ZnSiO3 (R32) by PBE (remark: doubtful) → harmonic mean of the directional hole effective masses 1.341 m0
Pb2HfZrO6 (R3m) by PBE (remark: doubtful) → harmonic mean of the directional hole effective masses 0.933 m0
α-Si3N4 (P31c), biaxially strained by -1.5% in the (0001) plane by PBEsol → harmonic mean of the directional hole effective masses 1.477 m0, average in-plane stress (σ_xx + σ_yy)/2 (tensile > 0) -7.260 GPa
Ca2PbO4 (Pbam) by r²SCAN+D3(BJ) → harmonic mean of the directional hole effective masses 1.795 m0
Sc2Ga2YN5 (I-4m2) by LDA (remark: doubtful) → harmonic mean of the directional hole effective masses 1.131 m0
GeSi4C5 (I-4m2), -2.4% uniaxial strain along [110] by r²SCAN+D3(BJ) → harmonic mean of the directional hole effective masses 0.454 m0, E_strained − E_unstrained 6.302 meV/atom, uniaxial normal stress (compression negative) -7.812 GPa
ordered Cd0.2Zn0.8Se (I-4m2) by PBE+D3 → harmonic mean of the directional hole effective masses 0.213 m0
Ba3HfZr2O9 (Amm2), with the lattice vectors of Ba3HfTi2O9 by PBEsol (remark: doubtful) → harmonic mean of the directional hole effective masses 0.598 m0